- PdAu₄Sn (C2/m, #12), biaxial ε_∥ = +0.75%, (010) plane: hybrid DFT (HSE06) min. optical phonon freq. at Γ (imag. as negative) 47.88 cm^-1
- Hf₆NiGe₂ (P6̄2m, #189): PET-OMat-S (machine-learned potential) min. optical phonon freq. at Γ (imag. as negative) 93.60 cm^-1
- A15 V₃As (Pm3̄n, #223): hybrid DFT (HSE06) min. optical phonon freq. at Γ (imag. as negative) 157.0 cm^-1
- Si₅C (P3m1, #156), at p = 6 GPa: HSEsol min. optical phonon freq. at Γ (imag. as negative) 95.16 cm^-1
- TaWV2S8 (Pmm2), +0.8% biaxial strain in the (010) plane: rVV10 min. optical phonon freq. at Γ (imag. as negative) 22.52 cm^-1
- PdNi₂Sn₄ (R3̄m, #166): DFT (r2SCAN) min. optical phonon freq. at Γ (imag. as negative) 81.58 cm^-1
- LiTlCl₂ (Cmcm, #63), biaxial ε_∥ = +1.5%, (010) plane: DFT-PBEsol min. optical phonon freq. at Γ (imag. as negative) -33.09 cm^-1, ⟨ε_∞⟩ 3.748, isotropically averaged refractive index n(λ → ∞) 1.936
- SiGe (Imm2), -1.6% biaxial strain in the (001) plane: DFT (r2SCAN) min. optical phonon freq. at Γ (imag. as negative) 106.2 cm^-1
- ordered Sc₀.₅Ga₀.₅N (Amm2, #38): DFT-PBEsol min. optical phonon freq. at Γ (imag. as negative) 65.98 cm^-1
- BaAu₂Sn₂ (I4/mmm, #139): hybrid DFT (HSE06) min. optical phonon freq. at Γ (imag. as negative) 46.17 cm^-1
- ZrNbSn (I4/mmm, #139), biaxial ε_∥ = +1%, (110) plane: hybrid DFT (HSE06) min. optical phonon freq. at Γ (imag. as negative) 89.38 cm^-1
- YCo₃B₂ (P6/mmm, #191), at p = 10 GPa: DFT (r2SCAN) min. optical phonon freq. at Γ (imag. as negative) 177.8 cm^-1
- In₄AlSb₃P₂ (Cm, #8), biaxial ε_∥ = -0.5%, (001) plane: DFT (r2SCAN) min. optical phonon freq. at Γ (imag. as negative) 39.89 cm^-1
- Na₃H₂At (I4/mmm, #139), biaxial ε_∥ = -1%, (001) plane: DFT-PBEsol min. optical phonon freq. at Γ (imag. as negative) 60.97 cm^-1, ⟨ε_∞⟩ 3.860, isotropically averaged refractive index n(λ → ∞) 1.965, extraordinary minus ordinary refractive index 0.020
- Ba4P2ClBr (P2/m): GAM min. optical phonon freq. at Γ (imag. as negative) 53.60 cm^-1, ⟨ε_∞⟩ 5.135, isotropically averaged refractive index n(λ → ∞) 2.266
- Cu₂HgGeTe₂SSe (Cm, #8): PET-MAD-S 1.6 (machine-learned potential) min. optical phonon freq. at Γ (imag. as negative) 31.99 cm^-1
- LiLuC₂O₆ (R3̄, #148), uniaxial [0001] strain of +1.6%: DFT (r2SCAN) min. optical phonon freq. at Γ (imag. as negative) 95.06 cm^-1, ⟨ε_∞⟩ 2.863, isotropically averaged refractive index n(λ → ∞) 1.692, extraordinary minus ordinary refractive index -0.211
- SrYIn₄ (I4̄m2, #119): DFT-PBEsol min. optical phonon freq. at Γ (imag. as negative) -45.22 cm^-1
- LiBaBi (P6̄m2, #187): rev-vdW-DF2 min. optical phonon freq. at Γ (imag. as negative) 65.20 cm^-1
- LaCo₃Pd₂ (Cmmm, #65), uniaxial [010] strain of -3%: DFT (r2SCAN) min. optical phonon freq. at Γ (imag. as negative) 74.63 cm^-1
- RhSn₂ (I4/mcm, #140), biaxial ε_∥ = +3%, (110) plane: MACE-MPA-0 (machine-learned potential) min. optical phonon freq. at Γ (imag. as negative) 73.26 cm^-1
- SbInSe₃ (R3c, #161): DFT-PBEsol min. optical phonon freq. at Γ (imag. as negative) 32.79 cm^-1
- ScCo4Zn (F-43m), +4.5% uniaxial strain along [111]: PET-OMat-S (machine-learned potential) min. optical phonon freq. at Γ (imag. as negative) 110.1 cm^-1
- In₂Al₂PAs₃ (P3m1, #156), (101̄0)-plane biaxial strain: +2.4%, cell clamped out of plane: hybrid DFT (HSE06) min. optical phonon freq. at Γ (imag. as negative) 45.43 cm^-1
- CsZn₄P₃ (P4/mmm, #123), uniaxial [001] strain of +1.2%: DFT-PBEsol min. optical phonon freq. at Γ (imag. as negative) 48.04 cm^-1
- Ba2LaZrO6 (C2/m), -2.4% uniaxial strain along [010], other dimensions held: DFT-PBEsol min. optical phonon freq. at Γ (imag. as negative) 78.43 cm^-1
- Gd₃ScN (Pm3̄m, #221): hybrid DFT (HSE06) min. optical phonon freq. at Γ (imag. as negative) 65.43 cm^-1
- BaHfP₂ (R3̄m, #166): DFT-PBEsol min. optical phonon freq. at Γ (imag. as negative) 88.18 cm^-1
- CuPSe (Pnma, #62): DFT-PBEsol min. optical phonon freq. at Γ (imag. as negative) 45.00 cm^-1
- chalcopyrite copper gallium selenide, (100)-plane biaxial strain: +1%, cell clamped out of plane: DFT-PBEsol min. optical phonon freq. at Γ (imag. as negative) 65.40 cm^-1
- Mg3CdTe4 (P-43m), -0.5% uniaxial strain along [111]: DFT-PBEsol min. optical phonon freq. at Γ (imag. as negative) 38.96 cm^-1, κ_l,avg (300 K) 5.362 W m⁻¹ K⁻¹, 300 K lattice thermal conductivity (LTC) transverse to the c axis 5.385 W m⁻¹ K⁻¹, κ_ph ∥ c at 300 K 5.316 W m⁻¹ K⁻¹, isotropic average of the lattice thermal conductivity tensor at 300 K in the absence of isotopic disorder 5.463 W m⁻¹ K⁻¹
- In₆PSb₅ (C222, #21), at p = 1.5 GPa: PET-OMat-S (machine-learned potential) min. optical phonon freq. at Γ (imag. as negative) 33.41 cm^-1